Computed values

At the PET-MAD-S 1.6+D3(BJ) (machine-learned potential) level, In3AlN4 (space group C2/m) (-1% uniaxial strain along [010]) shows a strain energy Es of 1.076 meV per atom and a uniaxial stress σ (positive in tension) of -3.158 GPa.